compound	method	distance to the closest Al atom at the transition state for the easiest surface hop [Å]	saddle-point height over the outermost atom of the clean surface, lowest-energy hopping path [Å]	absolute value of the Hirshfeld-projected spin moment on the adatom, easiest-hop TS [μB]
Bi_1 on Al(100)	r²SCAN+rVV10	2.68	2.07	0.00